Calculated properties

Formula & Space group & System & Method & Result \\
\hline
FePdPt2 & P4/mmm & +0.75% uniaxial strain along [110] & PBEsol+DMFT & calculated VBM–CBM gap 0.00 eV \\
MgCu$_{2}$InGaS$_{5}$ & No. 8 & - & DFT-PBEsol & mean atomic volume 20.0 Å³ per atom \\